{"formula": "Sc3NbO", "sg": "R-3m", "case": "Sn substituting for Nb, 1 in 7", "xc": "DFT (r2SCAN)", "N(E) within ~0.4 eV of EF [states/eV per atom]": 0.846}
{"formula": "FeCoSi", "sg": "P-62m, No. 189", "case": "Ni-for-Co substitution (NiCo), 1 out of 9", "xc": "hybrid DFT (HSE06)", "N(E) within ~0.4 eV of EF [states/eV per atom]": 0.243, "near-EF spin polarization [%]": -16.36, "net magnetic moment of the simulation cell (spin only) [μB]": 33.76, "maximum spin magnetic moment on a single atom [μB]": 2.978}
{"formula": "CoPtNiSi₃", "sg": "R3m, No. 160", "case": "neutral missing Si atom (VSi) (next to 1 Co, 3 Ni, 3 Pt and 3 Si), 24-site supercell", "xc": "DFT (LDA)", "N(E) within ~0.4 eV of EF [states/eV per atom]": 0.511}
{"formula": "Y₂GaSi₂", "sg": "P4/mbm, No. 127", "case": "Sn-for-Ga substitution (SnGa), 1 out of 6", "xc": "MS-PBEl", "N(E) within ~0.4 eV of EF [states/eV per atom]": 0.368}
{"formula": "Ta₃PbS₆", "sg": "P6₃/mcm, No. 193", "case": "Nb-for-Ta substitution (NbTa) (site 1 of 2), 1 out of 12", "xc": "GAM", "N(E) within ~0.4 eV of EF [states/eV per atom]": 0.319}
{"formula": "Zr₁₀CrSb₄As", "sg": "C2, No. 5", "case": "neutral missing Zr atom (VZr) (6-fold site), 32-site supercell", "xc": "r2SCAN+SOC", "remark": "doubtful: the average over energy may be far from the value at the Fermi level itself, and can even change the other way", "N(E) within ~0.4 eV of EF [states/eV per atom]": 0.754}
{"formula": "TaCu₃Zn₂", "sg": "P4/mmm, No. 123", "case": "neutral missing Ta atom (VTa), 24-site supercell", "xc": "vdW-DF-C09", "N(E) within ~0.4 eV of EF [states/eV per atom]": 0.457}
{"formula": "HfNiZn₁₁", "sg": "P-1, No. 2", "xc": "AM05", "N(E) within ~0.4 eV of EF [states/eV per atom]": 0.320}
{"formula": "Ti8C4N3O", "sg": "R-3m", "xc": "hybrid DFT (HSE06)", "N(E) within ~0.4 eV of EF [states/eV per atom]": 0.256}
{"formula": "Nb5Si3", "sg": "P63/mcm", "case": "As substituting for Nb (8-fold site), 1 in 20", "xc": "hybrid DFT (HSE06)", "N(E) within ~0.4 eV of EF [states/eV per atom]": 0.513}
{"formula": "Ca2PtAl3", "sg": "P63/mmc", "case": "neutral Pt vacancy, 36-atom cell", "xc": "DFT-PBEsol", "N(E) within ~0.4 eV of EF [states/eV per atom]": 0.419}
{"formula": "Zr2TaRh", "sg": "P4/mmm", "xc": "rev-vdW-DF2", "N(E) within ~0.4 eV of EF [states/eV per atom]": 0.907}